Calculated properties

Crystal	Symmetry	Method	Result
GaB2P3	P3m1	r2SCAN	calculated smallest direct gap 1.409 eV
SnAu2Hf	Fm-3m	r2SCAN	density 14.59 g/cm³; mean nearest-neighbour distance 2.945 Å; a-axis lattice constant 6.801 Å; average distance from the Au site to its 8 nearest neighbors 2.945 Å